Simulation summary

Formula, Symmetry, System, Functional, Remark, Cell spin magnetic moment [Bohr magnetons], max. atomic spin moment m_s [Bohr magnetons]
FeOCl, P2/c, "sulfur incorporated on the chlorine sublattice, 1 of 12 replaced", rVV10, doubtful, 0.000, 3.330
ZnCdSiO4, I2_12_12_1, "antimony incorporated on the silicon sublattice, 1 of 4 replaced", PBE+D3, doubtful, 0.398, 0.068